DFT-LDA gives NiAs-type TiAs(11-20) surface [P63/mmc] (9.0 Å thin film) (remark: doubtful: it includes the strain energy of another functional's geometry) a surface formation energy of 1.74 J m⁻².

MACE-MPA-0 (machine-learned potential) gives arsenopyrite FeAsS a formation energy of -0.46 eV per atom.